Calculated properties

Sr$_{2}$Cu$_{6}$P$_{5}$(107) surface in I4/mmm, top layer Cu, then CuP by DFT (r2SCAN) → work function 3.78 eV